Computed values

HfTiPt9In (I4/mmm) by PET-OMAD-S (machine-learned potential) → bulk modulus 221 GPa